{"compound": "dried amorphous SiO2 substrate with exposed, strained silicon sites and 1.4 × 10¹⁴ free OH groups per cm²", "system": "surface O atom (bonded to 2 Si, and to B of the adsorbate; 1.4 Å below the adsorbate-free surface's top heavy atom) beside intact adsorbed BF3, areal coverage of 0.69 per square nanometer", "method": "r²SCAN+rVV10", "remark": "one small patch, and a learned potential made the glass; the surface is metastable, as it has a lower form; at best metastable, as a reacted form is lower", "smallest bonded O–Si distance [Å]": 1.69, "largest bond length d(O–Si) [Å]": 1.98, "O–B bond length to the adsorbate [Å]": 1.58}